Simulation summary

r2SCAN-D4//ωB97X-D3(BJ) run on gas-phase dissociative ionization e⁻ + Co(CO)(NO)(SMe2) → Co(CO)(NO) + Me2S⁺ + 2 e⁻ (remark: not checked against measurements) finished: thermochemical onset at 0 K = 9.88 eV
r2SCAN-D4//ωB97X-D3(BJ) run on the gas-phase dissociative electron attachment e⁻ + BH(PH3) → B(PH3)⁻ + H (remark: not checked against measurements) finished: thermochemical onset at 0 K = 3.18 eV